Calculated properties

InPrRb₂Cl₆ (P2₁/c, #14) by r²SCAN+rVV10 (remark: with a line 68% as strong at 113 cm⁻¹) -> frequency ω of the phonon with the highest Raman intensity 256 1/cm